Calculated properties

Task: estimate the rev-vdW-DF2 result for the band of the bend of OH bonded to Si (the highest in wavenumber of 3 such; one mode per cell) at the reacting site after the step Si-O-H* + HfCl4 → Si-O-HfCl3* + HCl (earlier: SiCl4 binds at O-H and loses Cl as HCl, then H2O replaces the grafted group's Cl with OH, releasing HCl (three times)) on α-cristobalite SiO2(101) with 4.9 single silanols per nm² (1.6 nm² cell) (remark: such values missed their lab check in r2SCAN+rVV10; the product may have lower forms).
Answer: harmonic vibrational frequency 1178 cm⁻¹

Q: What does DFT-r2SCAN give for interstitial bromine in molybdenum nitride MoN [Pnma, no. 62] (alternative low-energy site, Br kicks out a host N atom and occupies its site, coordinated by 6 Mo and 9 N, 0.12 Å from the nearest ideal N position, with host N displaced off-lattice)?
A: The lowest of the three local vibrational mode energies of Br (host atoms fixed) is 32 meV, the Br vibrational energy ħω (middle of three modes, frozen host lattice) is 36 meV and the highest vibrational mode energy ħω of Br (host atoms fixed) is 37 meV.